Q: What does HSE12s give for Co1 Hf3 Sb2 Ti3 (P-62m)?
A: The calculated bandgap is 0.00 eV.

Q: What does HSE06+D3(BJ) give for an isolated sheet of In2 S3 (Pbam) (layer count 1)?
A: The calculated bandgap is 2.97 eV.
When bulk In2 S3 (β, I41/amd) is measured, the band gap is 2.0 eV.